DFT results

Formula & Symmetry & Method & Result \\
\hline
intermetallic La6RhIrPt2 & R3 & r²SCAN & ε_2^inter(3 eV) 12; ε_2^inter(5 eV) 8.2 \\
D022 VPd3 & I4/mmm & r²SCAN & ε_2^inter(3 eV) 18; ε_2^inter(5 eV) 5.4 \\
Mg2Pd8As (magnesium palladium arsenide) & P4/mmm & r²SCAN & ε_2^inter(0.5 eV) 57; ε_2^inter(0.75 eV) 35; ε_2^inter(1 eV) 26; ε_2^inter(1.25 eV) 30; ε_2^inter(1.5 eV) 29; ε_2^inter(2 eV) 21 \\
intermetallic V3Ru2Rh & P4/mmm & r²SCAN & ε_2^inter(3 eV) 31; ε_2^inter(5 eV) 12 \\